α-cristobalite SiO2(101) with 4.9 single silanols per nm², band of the bend of OH bonded to Si (2 modes per cell) at the reacting site after the step Hf-O-H* + GaMe3 → Hf-O-GaMe2* + CH4 (earlier: HfCl4 binds at O-H and loses Cl as HCl, then H2O replaces the grafted group's Cl with OH, releasing HCl (three times)), 1.6 nm² cell by DFT (PBEsol) (remark: such values missed their lab check in r2SCAN+rVV10; the product may have lower forms) → harmonic band position averaged over modes with intensities as weights 1053 cm^-1
dissociation of SiH2I2* into SiH2I* and I* on the Si-terminated (112) surface of tetragonal MoSi2 precovered with 5.6 I atoms/nm², slab cell with a surface area of 1.24 nm² by r2SCAN+rVV10//rev-vdW-DF2 (remark: the same calculation in rev-vdW-DF2 missed its lab check on clean surfaces' barriers; the surface itself rearranges; the layer rearranges into a higher form than its reference, and a lower one may exist; an adsorbed state may be short-lived; the barrier may be far too high, as the path may not begin at the reactant's lowest pose; the search may have missed a lower arrangement of the layer) → E_a,rev (from separately adsorbed products) 1.03 eV
alpha-gallium(III) nitride, Rh at an interstitial site (Rh_i), charge +2, spin 1/2, about Cs symmetry, nucleus: Ga with 4 N at 1.93 to 2.01 Å, 4.14 Å from the atom with the most spin, mean of 2 alike by DD-PBE0 on HSE06 geometries (remark: the isotropic part lacks core polarization) → isotropic hyperfine parameter a(⁶⁹Ga) 30.1 MHz, b(⁶⁹Ga) (axial hf term, A∥ = a + 2b) 1.88 MHz
4H-carborundum, P–vacancy complex (PSi–VSi), hexagonal and quasi-cubic Si sites, net spin 2 μB at charge +1 and 3 μB at charge 0, metastable configuration at charge +1 by DD-r2SCAN (remark: the same atoms are lower as another defect; may be a broken-symmetry spin state; the spin is unsure; such values missed their lab check) → 0 K emission peak width (FWHM) for capture of a CBM electron by the +1 charge state 0.32 eV, emission bandwidth at 0 K for hole capture by a center of charge 0 0.36 eV
ferroelectric orthorhombic hafnium dioxide, Y–Y complex (YHf–YHf), q = -1, S = 1/2, approximately C1 symmetry by DD-PBE0 on HSE06 geometries (remark: this charge is never the stable one; the electron may be partly the host's own) → combined contribution of all hafnium atoms to the net spin magnetisation -0.03 electrons, combined contribution of all oxygen atoms to the net spin magnetisation 1.04 electrons, combined contribution of all yttrium atoms to the net spin magnetisation 0.00 electrons
NO adsorbed on the Ru(0001) surface with 2.5 preadsorbed acetylacetonate ligands per nm², 1.59 nm² cell, acac: acetylacetonate by rev-vdW-DF2 → q_Bader(ads) -0.70 e, Δφ on adsorption 0.16 eV, highest harmonic vibrational frequency of the adsorbate 1365 cm^-1
hydroxylated wurtzite ZnO(0001) surface with 5.6 OH per nm² in bridge sites, surface O atom (bonded to H and 2 Zn; donating an H bond to O; 0.2 Å above the adsorbate-free surface's top heavy atom; one of 2 alike) beside the adsorbed product of the step O-InMe(dmp)* + H2O → O-In(OH)(dmp)* + CH4 (earlier: InMe2(dmp) binds at O-H and loses Me as CH4; dmp = 3-dimethylaminopropyl), coverage = 0.92/nm2 by r2SCAN on r2SCAN+rVV10 geometries (remark: the slab has an unscreened polarization field; the product may have lower forms) → Bader atomic charge q(O) in the electronic ground state -1.30 e, QTAIM charge of O in the presence of the core hole, including the hole's charge -0.81 e, CLS_max − CLS_min for O 1s over like atoms (initial state) 0.21 eV
gaseous Sn(vinyl)3, name: trivinyltin by binary-encounter-Bethe (BEB) theory on G0W0 levels//ωB97X-D3(BJ) (remark: this method missed its lab check) → peak electron-impact TICS 20.6 Å²
Bi on Mo's site in free-standing monolayer 2H-MoTe2 by r2SCAN+rVV10 (remark: such values missed their lab check) → transition level ε(+/0) measured from the VBM 0.06 eV, transition level ε(+/0) measured down from the CBM 1.11 eV, vacuum-referenced (+1/0) charge transition level -5.01 eV, transition level ε(0/−) measured from the VBM 0.68 eV, transition level ε(0/−) measured down from the CBM 0.50 eV, vacuum-referenced (0/-1) charge transition level -4.40 eV
free-standing (101) slab of tetragonal (P42/nmc) HfO2 with 6 cation layers, indexed on a 3.6 × 3.6 × 5.2 Å cell, with 2 H2O taken up on each face, doped with 2 Gd for Hf and 1 O vacancy per 45 Å² cell, dopants in the outermost cation layer at the face with the lower vacuum level before doping by r2SCAN+rVV10 (remark: not checked against measurements; includes the doped film's leaving its phase) → mean Gd ECoN 6.65, average length of the bonds formed by gadolinium 2.321 Å, average q_Bader(Gd) 2.13 e, shortest interatomic distance d(Gd–Gd) 3.56 Å, minimum Gd–oxygen vacancy separation 2.03 Å, average bond vector change in regions remote from the dopants 0.22 Å
rhombohedral lanthanum aluminum oxide, Si at an interstitial site (Si_i), atoms exchanged with reservoirs of the pure elements by rev-vdW-DF2 with HSE06 band edges (remark: a lower state may be missing; an unsure finite-size correction; not checked against measurements) → defect formation energy at mid-gap 5.43 eV, lowest-formation-energy charge state at midgap 4 e
free-standing (011) slab of polar orthorhombic (Pca21) ZrO2 with 8 cation layers, polar c axis, 38 Å² surface cell with 2 H2O adsorbed per face and 1 H⁺ moved from the P+ face to the P− face by PBEsol on r2SCAN+rVV10 geometries (remark: not checked against measurements; the bare film is only metastable) → ΔE per cell for H2O uptake by the bare film (ΔE < 0 is favorable) -6.445 eV
gallium zinc oxide (amorphous, 5 Ga per 1 Zn), O atom (neighbours Ga at 1.87 Å (which has 4 O), Ga at 1.87 Å (4 O), Ga at 1.92 Å (4 O)), quenched, defect-free, sample ID 8, 1 eV broadening applied, energy calibrant: measured ZnO peak by r2SCAN with a full core hole (remark: not checked against measurements; a learned potential made the glass) → O K-edge peak absorption cross section (single peak) 1.78 Mb
transition state of the gas-phase reaction Mo(MeCp)(CO)(NO) + C6H5OH → MoH(OC6H5)(MeCp)(CO)(NO), singlet path; second reactant: a molecular model of a phenolic hydroxyl; surface modeled: an oxidised carbon mask, or a resist by ωB97X-D3(BJ) → H···O separation in the bond undergoing cleavage 1.36 Å, Mayer bond order for the H-O bond being cleaved 0.28, Mo-H distance (forming bond) 1.76 Å, BO_Mayer(Mo–H) of the forming bond 0.42, Mo-O distance (forming bond) 2.14 Å, BO_Mayer(Mo–O) of the forming bond 0.44
In at the coincidence boundary between Cu (111) and hexagonal wurtzite AlN (0001) terminated by Al, 0.72 nm² of interface per solute atom, surface cell ratio 13:9, relative rotation 13.9°, residual AlN strain -2.2% / -2.2% by r2SCAN meta-GGA (remark: not checked against measurements; an idealized interface, with no sites tried inside the AlN) → energy change on moving the solute from a substitutional site in bulk Cu to the most stable segregation site -0.23 eV
theta-Al2O3 in C2/m, vacancy of Al next to interstitial H, charge -1, spin 1/2, on the Al site with 4 O at a mean 1.77 Å, about Cs symmetry, nucleus: Al with 6 O at 1.87 to 1.97 Å, part of the defect, 3.56 Å from the atom with the most spin by HSE06 hybrid DFT → ²⁷Al quadrupolar coupling constant 6.26 MHz, asymmetry parameter η 0.48, net unpaired spin inside the atomic Voronoi polyhedron 0.000 electrons
amorphous phase of In-Ga-Zn-O with 2:1:3 cation stoichiometry, O atom (bonded to 2 In and 1 Ga; 3.17 Å from the defect) at interstitial H (charge -1; as H on metal; nearest metals In at 1.9 Å, In at 2.0 Å, In at 3.0 Å, Zn at 3.5 Å and Zn at 3.6 Å) by LAK on r2SCAN geometries (remark: such values missed their lab check; a learned potential made the glass; usually not the lowest form at this charge; includes a lasting rearrangement of the glass) → ¹⁷O quadrupole coupling C_Q (eQV_zz/h) 4.14 MHz
Si(110), with one H on each top Si atom, O atom (in CH3O2; bonded to C, and to Si of the surface) of reacted HCOOH (turned into CH3O2 (with H from the slab, on Si)), coverage 0.80 per nm² by HSE06 ΔSCF on r2SCAN+rVV10 geometries (remark: not checked against measurements; other products may be lower) → O 1s binding energy minus that of O bonded to C in gaseous HCOOH -2.50 eV
α-titanium, diffusion of Ti-site Pt via Ti vacancies, path: the lowest for long-range travel within one plane by r2SCAN meta-GGA (remark: a rival form or path lies close; the same calculation in PBEsol missed its lab check) → lowest eigenvalue of the saddle-point elastic dipole tensor relative to the orientation-averaged ground state (positive for lattice expansion) -2.8 eV, middle eigenvalue of ΔP = P_saddle − ⟨P_ground state⟩, with ⟨ ⟩ the average over orientations (positive for lattice expansion) -2.1 eV, largest principal value of the saddle-point elastic dipole tensor relative to the orientationally averaged ground-state dipole tensor (positive for lattice expansion) 4.8 eV
CuAl2 in I4/mcm, free-standing 3.11 nm thick (110) film, 29 atomic layers, both faces Al-terminated and cut 1.35 Å above the next Al layer, with 4.9 F atoms/nm² adsorbed in an ordered layer on the top face, 300 K, current along [1-1-1] by RPBE on rescaled r2SCAN geometries (remark: not checked against measurements) → ballistic conductance per unit width at E − E_F = -0.2 eV 27.2 G₀/nm, ballistic conductance per unit width at E − E_F = -0.1 eV 27.9 G₀/nm, ballistic conductance per unit width at E − E_F = +0.1 eV 27.8 G₀/nm, ballistic conductance per unit width at E − E_F = +0.2 eV 26.6 G₀/nm
amorphous Al2O3/amorphous In3GaZn2O8 heterostructure, Zn atom (bonded to 4 O at 1.92 to 2.20 Å; 2.9 Å from the defect's centre; 1.8 Å into the amorphous In3GaZn2O8 from the interface) at an In vacancy with added H (charge 0; 1.7 Å into the amorphous In3GaZn2O8 from the interface) in a stack by r2SCAN ΔSCF on HSE06 geometries (remark: atoms' shifts narrowly missed their lab check; one small model of the interface) → Zn 2p core-level shift with respect to the mean binding energy in the interior of a-In3GaZn2O8 without the defect 0.18 eV
Hf(CH3)* + H* -> Hf* + CH4* on HfN(100) (Hf/N termination) by harmonic transition-state theory on r2SCAN+rVV10//rev-vdW-DF2 (remark: the same calculation in rev-vdW-DF2 missed its lab check on barriers; the saddle is only one stage's, and another may be higher; a lower minimum lies just before the saddle; DFT didn't follow the whole path) → lg(k_f/s⁻¹) at 200 °C, site-normalised, unit coverages -1.0, lg(k_f/s⁻¹) at 300 °C, site-normalised, unit coverages 1.6, lg(k_f/s⁻¹) at 400 °C, site-normalised, unit coverages 3.5
bare Ge(100), with buckled dimers (p(2×2)), band of the antisymmetric C-H stretch of CH3 bonded to N (the higher in wavenumber of 2 such; 6 modes per cell) at the reacting site after the step Hf(NEtMe)4 → Hf(NEtMe)3* + NEtMe*, 1.3 nm² cell by r2SCAN+rVV10 (remark: the product may have lower forms) → ω_harm (lowest mode of the band) 3042 cm^-1, harmonic wavenumber of the highest mode in the band 3109 cm^-1, harmonic wavenumber for polarization perpendicular to the surface 3061 cm^-1, harmonic frequency for in-plane polarization 3052 cm^-1
hexagonal osmium in P6_3/mmc, #194, F at an interstitial site (F_i), ground-state configuration, F adjacent to 4 Os, F2 gas as the F reservoir by PBEsol on rescaled r2SCAN geometries (remark: not checked against measurements) → dissolution energy neglecting zero-point vibrations 5.28 eV, solution energy including r2SCAN zero-point energy 5.36 eV